First-principles data

When vanadium at the Σ9 (114)[1-10] symmetric tilt grain boundary in bcc molybdenum (solute coverage of one atom per 0.84 nm²) is calculated with DFT-PBEsol (remark: the same calculation in r2SCAN missed its lab check), the segregation energy from a substitutional site in bulk Mo (negative if bound) (most stable site) is -0.12 eV.